At the ωB97M-V/C-PCM//B3LYP-D4 level, HO2⁻ oxidation of the germanium–hydrogen bond of GeH(GeH3)(OH)-H, a cluster representing germanium, in aqueous medium (3 further explicit waters, etchant at 1 mol/L, an alternative to the lowest path found, one-step oxidation) (remark: this method missed its lab check; probably too high, as this functional overestimates saddles with a long O-O bond; ωB97M-V's barriers for Ge and SiGe are far above those from measured etch rates) shows an effective activation Gibbs energy at 25 °C (maximum rise above the lowest preceding minimum, reactants included) of 101.4 kJ mol⁻¹.
According to rev-vdW-DF2, WO2 on Si-terminated tetragonal WSi2(112) in the presence of preadsorbed oxygen (12.1 × 10¹⁴ atoms/cm²) (1.24 nm² cell) (remark: this method missed its lab check on clean surfaces; the surface itself rearranges; the layer rearranges into a higher form than its reference, and a lower one may exist; an adsorbed state may be short-lived; may include a further rebuilding of the surface) has a chemisorption or physisorption energy (negative if bound) of -4.89 eV.
According to PBEsol ΔSCF on r²SCAN+rVV10 geometries, a Ga atom (in CH5GaN; bonded to N and C, and to 2 N of the surface) of the adsorbed product of the step N-GaMe2* + NH3 → N-GaMe(NH2)* + CH4 (earlier: GaMe3 binds at N-H and loses Me as CH4) on GaN(10-10) surface with every topmost Ga capped by one NH2 and every topmost N by one H (coverage 1.01 per nm²) (remark: its lab check passed, but had no case like this; its calibration, in a metal, may not carry over; the product may have lower forms) has a BE(Ga 2p3/2) relative to E_vac of the surface prior to adsorption (single-line experimental calibration) of 1120.93 eV.
At the r²SCAN+rVV10 level, Ru(0001) slab, initially bare, with I surface coverage of 1.3 atoms per square nanometre (0.76 nm² cell) (remark: from a provisional projection) shows a mean ICOHP in the starting surface of the ruthenium–ruthenium back bonds that remain intact, surface Ru subsequently bonded to 1 added I of -1.57 eV and a mean ICOHP of the intact Ru–Ru back bonds after modification, for surface Ru bonded to 1 added I of -1.49 eV.
According to r²SCAN+rVV10, a shorted FeCAP made of (001)-oriented Pca21 Hf0.5Zr0.5O2 and W(110) electrodes (8 cation planes thick, ordered alloy, bcc W strained to fit the film, abrupt single-domain model, polarization counted from cubic fluorite, with Pt in place of the metal of the electrode's first plane at its top interface, polarized away from the top interface) (remark: not checked against measurements) has an average out-of-plane polar cation–anion displacement in the bulk of 0.29 angstrom.
At the HSE06 hybrid DFT level, the Si–Zr complex (Si_Hf–Zr_Hf) in o-hafnium(IV) oxide (Pca21) (charge -1, spin 1/2, about C1 symmetry, nucleus: O with 1 Si at 1.69 Å, 1 Hf at 2.08 Å and 1 Zr at 2.26 Å, 1.69 Å from the atom with the most spin) (remark: the electron may be partly the host's own) shows a ¹⁷O Fermi contact term of -35.3 MHz, an anisotropic ¹⁷O hyperfine coupling constant b (A∥ = a + 2b) of -6.23 MHz, a quadrupolar coupling constant χ of oxygen-17 of -3.52 MHz, a quadrupolar asymmetry parameter ηQ of 0.89, an atomic spin population (Voronoi partitioning) of 0.038 electrons and a s-orbital spin population in the atom's PAW sphere of 0.004 electrons.
At the RPBE on r²SCAN+rVV10 geometries level, a shorted capacitor of polar (Pca21) Hf0.5Zr0.5O2 (001) on Ti-ended TiN(111) and under Mo(110) (8 cation planes thick, ordered alloy, rock-salt TiN and bcc Mo strained to fit the film, abrupt single-domain model, polarization counted from cubic fluorite, at the bottom electrode) (remark: the same calculation in r2SCAN+rVV10 missed its lab check; includes any change in the interface's bonding) shows a Φn(P away from electrode) − Φn(P toward electrode) of 0.56 eV.
According to ωB97M-V/SMD//B3LYP-D4, the first intermediate in the aqueous cleavage of the In-O bond of [In(OH)3-OSi(OH)3]⁻ (a cluster model of a silicate of In) by HF2⁻ (3 further explicit waters, etchant at 1 mol/L, a path on which the metal first binds the new group; at this point: with the bond whole and a new group other than water on the metal) (remark: continuum solvation is poor at so high a charge) has an In–O(leaving group) Wiberg bond index of 0.38.